DFT results

Within DFT-r2SCAN, Sc₂LiAgTe₄ (Ima2) (remark: doubtful) is found to have an electron band mass of 0.62 m_e.
Within HSE06+D3(BJ), C₁₀H₈As₃O₆V (C2) is found to have an electron band mass of 0.96 m_e.
InSbF6 (C2/m) (+1.5% uniaxial strain along [100]) was studied in DFT-r2SCAN (remark: doubtful), where its electron band mass equals 0.57 m_e.
Within SCC-DFTB+LJ (tight binding), C₂₄H₁₆S₂ (P2₁/c) (2 GPa) (remark: doubtful) is found to have an electron band mass of 2.99 m_e.
zincblende SiGe (+2% strain along [001], no Poisson relaxation) was studied in rSCAN, where its electron band mass equals 0.27 m_e.
Within DFT-r2SCAN, Cu₂CdSiSe₃Te (Cm) is found to have an electron band mass of 0.10 m_e.
Within rev-vdW-DF2, Tl₂O (R-3m) (+0.75% [11-20] uniaxial strain) (remark: doubtful) is found to have an electron band mass of 0.16 m_e.
Within HISS, LiNb₁₃O₃₃ (C2/m) is found to have an electron band mass of 0.86 m_e.
NiPtO₄ (P-3m1) (-1% [0001] uniaxial strain) was studied in r²SCAN+SOC, where its electron band mass equals 1.25 m_e.
33R-SiC (R3m) (at 4 GPa) was studied in GFN1-xTB (tight binding), where its electron band mass equals 0.57 m_e. Experiment gives SiC (α, wurtzite, P63mc) at ambient pressure an electron mass of 0.6 m_e.
Sn₂SSeTe₂ (P2) was studied in DFT-PBEsol, where its electron band mass equals 0.10 m_e.
cubic perovskite NaNbO₃ (8 GPa) was studied in DFT-HSE06 (remark: doubtful), where its electron band mass equals 0.40 m_e.
Within DFT-r2SCAN, K₃Na₂AuO₂Te (P-4m2) (biaxially strained by +2% in the (001) plane) is found to have an electron band mass of 1.02 m_e.
CH₂ClI (Pna2₁) (biaxially strained by -0.5% in the (001) plane) was studied in r²SCAN+D3(BJ), where its electron band mass equals 1.35 m_e.
Within mBJ, C12H14Cl2P2O8 (P-1) (remark: doubtful) is found to have an electron band mass of 2.96 m_e.
Within DFT-HSE06, NaLiMoO₄ (I-4) is found to have an electron band mass of 2.99 m_e.
Within rVV10, C3H5N9 (P-1) (+2% biaxial strain in the (001) plane) is found to have an electron band mass of 2.43 m_e.
Within DFT-r2SCAN, LaTlInYSe4 (P2/m) is found to have an electron band mass of 0.78 m_e.
InAl₃P₄ (P-4m2) was studied in r²SCAN+rVV10 (remark: doubtful), where its electron band mass equals 0.33 m_e.
CO₂ (Pa-3) (8 GPa) was studied in r²SCAN+D4 (remark: doubtful), where its electron band mass equals 4.18 m_e.
3R-GaSe was studied in HLE17, where its electron band mass equals 0.18 m_e. When GaSe (phase not stated) is measured, the electron mass is 1.6 m_e (along c, indirect-gap conduction band minimum).
KIn₃As₂Se₂ (P-4m2) was studied in DFT-PBEsol (remark: doubtful: the gap is so narrow that the bands may be inverted), where its electron band mass equals 0.05 m_e.
Within GLLB-SC, BeZn₄Se₅ (I-4) is found to have an electron band mass of 0.15 m_e.
Within GLLB-SC, a sheet of WMoS3Te is found to have an electron band mass of 0.45 m_e.
Within AK13, Zn₃Ga₃Si₂TaO₁₄ (P321) is found to have an electron band mass of 0.42 m_e.
MgSnO₃ (R32) was studied in DFT-PBEsol, where its electron band mass equals 0.26 m_e.
SnSi₄O₉ (C2) (1.5 GPa) was studied in r²SCAN+rVV10 (remark: doubtful), where its electron band mass equals 1.40 m_e.
C₁₂H₃₆Cl₁₂O₆S₆Tc₃ (P-1) (3 GPa) was studied in DFT-r2SCAN (remark: doubtful), where its electron band mass equals 4.70 m_e.
Within DFT-PBEsol, Cs₂PbO₂ (P-1) is found to have an electron band mass of 0.77 m_e.
chalcopyrite ZnSiAs₂ (+1.2% [001] uniaxial strain) was studied in N12, where its electron band mass equals 0.07 m_e.
RbAg₃S₂ (C2/m) was studied in DFT-r2SCAN, where its electron band mass equals 0.23 m_e.
Within DFT-r2SCAN, RbBe₄As₃ (P4/mmm) is found to have an electron band mass of 0.38 m_e.